Computed values

Within N12, Pd12Au3Sb in P4/mmm is found to have a density of states within about 0.4 eV of the Fermi level of 1.081 states/eV per atom.